{"compound": "Si dangling bond (backed by three O) with P in place of the Si near the interface of SiO2 on Si0.75Ge0.25(001) strained to Si", "system": "3.6 Å into the a-SiO2 from interface 2", "method": "HISS", "remark": "one site in one model; not checked against measurements", "passivation reaction energy (negative if exothermic) exchanging atoms with black P and Si (Fermi level at mid-gap of Si0.75Ge0.25) [eV]": 1.01}
{"compound": "gaseous GaMe2(PH3)", "system": "name: dimethyl(phosphine)gallium", "method": "G0W0@ωB97X-D3(BJ)//ωB97X-D3(BJ)", "remark": "not checked against measurements", "BE of occupied level 13 (levels counted from the highest, degeneracies grouped) [eV]": 21.8, "BE of occupied level 14 (levels counted from the highest, degeneracies grouped) [eV]": 24.7}
{"compound": "gas-phase reaction Ru(C2H5)Cp(CO)2 + SiF(OH)(OSiH3)2 → Ru(OSiF(OSiH3)2)Cp(CO)2 + C2H6", "system": "second reactant: a molecular model of a silanol beside a fluoride; surface modeled: silica", "method": "ωB97M-V on a saddle from the learned potential OrbMol-v2", "remark": "not checked against measurements; DFT didn't confirm this saddle", "TS electronic energy relative to the isolated reactants (singlet surface, step 2 of 2) [kJ/mol]": 100.5}
{"compound": "Re diffusion along the Σ11 symmetric tilt grain boundary of fcc Rh with boundary plane (113) and tilt axis [1-10]", "method": "RPBE", "remark": "the same calculation in r2SCAN missed its lab check", "Q along [1-10] (formation + migration) [eV]": 2.64, "Q along [33-2] (formation + migration) [eV]": 3.65}
{"compound": "gallium phosphide (GaP)", "space_group": "F-43m, cubic", "system": "recoiling P atom, 144-atom simulation box at 0 K, 4 bonded Ga neighbours, impulse along [-0.08 -1 -0.75] at 33° to the direction towards one of them, P atom 3.8 Å forward along the recoil axis and 0.6 Å off it", "method": "r2SCAN molecular dynamics", "largest single-atom E_kin excluding the struck atom, following a recoil of 6.91 eV [eV]": 1.7, "largest single-atom E_kin excluding the struck atom, following a recoil of 9.95 eV [eV]": 2.3, "largest single-atom E_kin excluding the struck atom, following a recoil of 11.9 eV [eV]": 2.7, "largest single-atom E_kin excluding the struck atom, following a recoil of 14.3 eV [eV]": 3.1, "largest single-atom E_kin excluding the struck atom, following a recoil of 17.2 eV [eV]": 3.5, "largest single-atom E_kin excluding the struck atom, following a recoil of 18.8 eV [eV]": 3.8}
{"compound": "C_O+H near the a-SiO2/a-InGaZnO4 interface (model 2)", "system": "6.6 Å into the a-InGaZnO4 from interface 1", "method": "TASK", "remark": "one site in one model; a metastable level in HSE06; the glass itself may hold the carrier; the passivant doesn't stay bonded at the defect; a nearby site is lower; a lower state of another sort isn't counted; includes a wider rearrangement of the stack; an unsure charge correction; its depth differs with its charge; the same calculation in HSE06 missed its lab check", "thermodynamic charge-state transition energy (+7/+5) measured from the valence band top of amorphous InGaZnO4 [eV]": 2.29}
{"compound": "a-HfO2-coated a-InGaZn4O7", "system": "Hf atom (bonded to 6 O at 1.96 to 2.26 Å; 3.0 Å from the defect's centre; 3.0 Å into the amorphous HfO2 from the interface) at an O vacancy with added 2 H (charge +4; 1.8 Å into the amorphous HfO2 from the interface) in a stack", "method": "HSE06 ΔSCF", "remark": "atoms' shifts narrowly missed their lab check; one small model of the interface; includes a wider rearrangement of the stack; the passivant doesn't stay bonded at the defect; the frozen core made Hf's shifts 21% too large in test molecules", "Hf 4f binding energy shift relative to the average inside the defect-free amorphous HfO2 [eV]": 0.79}
{"compound": "the reaction Ta((CH3)3CN)(N(CH3)2)2(NH2)* → Ta((CH3)3CN)(N(CH3)2)2(NH)* + H* on N-terminated ε-TaN(10-11)", "method": "harmonic transition-state theory on RPBE//rev-vdW-DF2", "log10 k_fwd (s⁻¹) at 200 °C": 3.4, "log10 k_fwd (s⁻¹) at 300 °C": 5.1, "log10 k_fwd (s⁻¹) at 400 °C": 6.4, "log10 of the reverse reaction rate per site in s⁻¹ at unit coverages and 300 °C": -4.7}
{"compound": "rutile tin dioxide", "space_group": "P42/mnm, tetragonal", "system": "N–N defect pair (N_O–N_O), charge 0, spin 1, about C2h symmetry, nucleus: Sn with 6 O at 2.06 to 2.07 Å, 3.79 Å from the atom with the most spin, mean of 4 alike", "method": "HSE06", "atomic spin population (Voronoi partitioning) [electrons]": 0.000}
{"compound": "an O vacancy with added F near the interface of amorphous La2O3 on amorphous SiO2", "system": "3.1 Å into the amorphous La2O3 from interface 1", "method": "r2SCAN", "remark": "one site in one model; the glass itself may hold the carrier; a lower electronic state wasn't relaxed; the same calculation in HSE06 missed its lab check", "thermodynamic charge-state transition energy (0/-1) measured from the valence band top of amorphous La2O3 [eV]": 3.62}
{"compound": "amorphous In-Ga-Zn oxide (In:Ga:Zn = 4:1:1)", "system": "O atom (of a hydroxyl; neighbours In at 2.16 Å (which has 6 O), In at 2.32 Å (6 O), In at 2.48 Å (6 O); H at 0.983 Å; 0.98 Å from the defect) at interstitial H (charge -1; as a hydroxyl; nearest metals In at 2.5 Å, In at 2.5 Å, Zn at 2.5 Å, In at 2.8 Å and In at 3.0 Å)", "method": "r2SCAN", "remark": "not checked against measurements; a learned potential made the glass; metals trap two of the electrons, and in HSE06 such forms are almost never as stable as charge +1; includes a lasting rearrangement of the glass; without the cell's charged background, about 0.2 eV higher per unit of positive charge; with the core hole its sign may differ", "initial-state contribution to the O 1s binding energy shift from the average over O atoms in the defect-free film [eV]": 0.65, "initial-state ΔBE(O 1s) vs. the same atom without the defect [eV]": 1.32}
{"compound": "the reaction Ni(iPr-amd)2* → Ni(CH3CH(CH2)NC(CH3)NCH(CH3)CH3)(iPr-amd)* + H* on Al/Ni-terminated NiAl(110) precovered with 8.5 H per nm²", "system": "1.64 nm² cell, iPr-amd: N,N'-diisopropylacetamidinate", "method": "harmonic transition-state theory on r2SCAN+rVV10//rev-vdW-DF2", "remark": "the same calculation in rev-vdW-DF2 missed its lab check on clean surfaces' barriers; the barrier may be too low, as DFT didn't follow the whole path; may be too fast, as any rise to the separated fragments isn't counted", "log10 k_fwd (s⁻¹) at 400 °C": 5.4}
{"compound": "HCOOH* → CHOH* + O* on Ru(10-15) with 0.6 p-cymene molecules per nm² preadsorbed", "system": "1.69 nm² cell, cymene: p-cymene", "method": "harmonic transition-state theory on r2SCAN+rVV10//rev-vdW-DF2", "remark": "the same calculation in rev-vdW-DF2 missed its lab check on clean surfaces' barriers; the barrier may be far too high, as the path may not begin at the reactant's lowest pose; the search may have missed a lower arrangement of the layer", "log10 of the reverse reaction rate per site in s⁻¹ at unit coverages and 300 °C": -0.8}
{"compound": "carbon (C)", "space_group": "Fd-3m, cubic", "system": "Al–Mg defect pair (Al_C–Mg_C), charge 0, spin 1/2, about Cs symmetry, nucleus: Al with 6 C at 1.88 to 2.26 Å and 1 Mg at 2.16 Å, part of the defect, 1.93 Å from the atom with the most spin", "method": "HSE06", "remark": "the isotropic part lacks core polarization", "isotropic hyperfine parameter a for ²⁷Al [MHz]": -74.7, "b(²⁷Al) = (A∥ − A_iso)/2 [MHz]": 8.81}
{"compound": "CH3C(CH3)CH3(ads) → CH3C(CH2)CH3(ads) + H(ads) on RuAl(110) with mixed Al/Ru termination", "method": "harmonic transition-state theory on RPBE//rev-vdW-DF2", "log10 of the reverse reaction rate per site in s⁻¹ at unit coverages and 300 °C": 5.5}
{"compound": "an O vacancy with added F near the interface of orthorhombic HfO2(100) on amorphous SiO2", "system": "0.3 Å into the orthorhombic HfO2 from interface 1", "method": "HISS", "remark": "one site in one model; not checked against measurements", "passivation reaction energy with F2 molecules as atom reservoir (exothermic if negative), Fermi level at midgap of orthorhombic HfO2 [eV]": -4.66, "passivation reaction energy (negative if exothermic) from HF, releasing 1/2 H2 (Fermi level at mid-gap of orthorhombic HfO2) [eV]": -1.62}
{"compound": "bare NiSi(010), in the setting Pnma, whose b is the shortest axis", "system": "C atom (bonded to H and 2 C, and to Si of the surface; one of 3 alike) of intact adsorbed aniline, coverage 0.89 per nm²", "method": "r2SCAN ΔSCF on r2SCAN+rVV10 geometries", "remark": "not checked against measurements; the thin slab distorts; the surface is metastable, as it has a lower form", "core-level C 1s binding-energy shift (relative to C bonded to H and 2 C in gaseous aniline, a mean over 3 such atoms, after adding the adsorbate-free surface's work function) [eV]": -0.40, "initial-state part of the C 1s shift (relative to C bonded to H and 2 C in gaseous aniline, a mean over 3 such atoms, after adding the adsorbate-free surface's work function) [eV]": 1.91, "final-state (screening) part of the C 1s shift (relative to C bonded to H and 2 C in gaseous aniline, a mean over 3 such atoms, after adding the adsorbate-free surface's work function) [eV]": -2.31}
{"compound": "wurtzite GaN", "space_group": "P63mc", "system": "B on Ga's site next to a vacancy of N, net spin 0 μB at charge +3 and 1 μB at charge +2", "method": "r2SCAN", "remark": "one charge is never the lowest (negative U); such values missed their lab check", "E(q = +3, Req of q = +2) − E(q = +3, Req of q = +3) [eV]": 0.88, "Huang–Rhys factor in charge state +3, starting from the geometry of charge state +2": 40, "ħΩ (charge +3, +3/+2 configuration coordinate) [meV]": 19, "E(q = +2, Req of q = +3) − E(q = +2, Req of q = +2) [eV]": 0.98, "Huang–Rhys factor in charge state +2, starting from the geometry of charge state +3": 42, "ħΩ (charge +2, +3/+2 configuration coordinate) [meV]": 21}
{"compound": "CH2CHCCH(ads) → CHCHCCH(ads) + H(ads) on tetragonal MoSi2(110) (Mo/Si termination)", "method": "r2SCAN+rVV10//rev-vdW-DF2", "remark": "the same calculation in rev-vdW-DF2 missed its lab check", "activation energy from the adsorbed reactant [eV]": 0.69, "transition-state energy referenced to the vapor-phase reactant [eV]": -2.95}
{"compound": "gaseous SiCl4(PMe3)", "system": "name: tetrachloro(trimethylphosphine)silicon", "method": "binary-encounter-Bethe (BEB) theory on G0W0 levels//ωB97X-D3(BJ)", "remark": "this method missed its lab check", "maximum total electron ionization cross section σ_max [Å²]": 30.2}
{"compound": "reaction AlCpI2* → AlCpI* + I* on Al/Rh-terminated RhAl(110)", "method": "harmonic transition-state theory on optB88-vdW//rev-vdW-DF2", "remark": "the same calculation in rev-vdW-DF2 missed its lab check on barriers; an adsorbate's ring lies on the surface, and has nearly left its metal", "log10 k_fwd (s⁻¹) at 200 °C": 11.4, "log10 k_fwd (s⁻¹) at 300 °C": 11.6, "log10 k_fwd (s⁻¹) at 400 °C": 11.8, "log10 of the reverse reaction rate per site in s⁻¹ at unit coverages and 300 °C": 7.2}
{"compound": "ZrB2", "space_group": "P6/mmm", "system": "Re on Zr's site, rich limits set by the pure elements or spontaneous vacancies, ignoring other compounds", "method": "RPBE on r2SCAN geometries", "remark": "not checked against measurements; may not be converged with the cell's size", "heat of solution of bulk rhenium at the Zr-rich limit [eV]": 3.82, "heat of solution of bulk rhenium at the B-rich limit [eV]": 0.83}
{"compound": "diamond-cubic Ge", "space_group": "Fd-3m", "system": "Sn on Ge's site next to interstitial H, at the measured lattice, charge 0, spin 1/2, about C3v symmetry, nucleus: Ge with 4 Ge at 2.45 to 2.46 Å, 9.14 Å from the atom with the most spin, mean of 3 alike", "method": "PBEsol on HSE06 geometries", "remark": "this charge is never the stable one; not a gapped ground state in this method; sensitive to the k-mesh", "atomic spin population (Voronoi partitioning) [electrons]": 0.006}
{"compound": "unmodified Cu2O (111) surface", "system": "ordered monolayer of the amine C4H11N (R-NH2 → RNH2*, R = butyl), areal density 4.84 nm⁻², 3-molecule supercell", "method": "rev-vdW-DF2", "remark": "this kind of calculation missed its lab check; such tilts were far too large; a non-stoichiometric surface may be more stable; not every molecule is bonded to the surface; includes a rearrangement of the surface", "mean tilt angle θ of the tails relative to the surface normal [°]": 27.3}